{"formula": "interstitial O in a stack of orthorhombic Hf0.5Zr0.5O2 between TiN(111) electrodes", "case": "2.6 Å inside the electrode from interface 1, 6.3×10¹³ per cm²", "xc": "PBEsol", "remark": "one site in one model; only metastable here; not checked against measurements", "E_f at the electrode's EF (O2 molecule reference) [eV]": 1.10}
{"formula": "interstitial H in a heterostructure of amorphous HfO2 between Ti3AlC(001) electrodes", "case": "4.0 angstrom beneath interface no. 1 within the electrode, 7.2×10¹³ per square centimetre", "xc": "HSE06", "remark": "one site in one model; run without spin; not checked against measurements", "E_f at the electrode's EF (H2 molecule reference) [eV]": -0.04}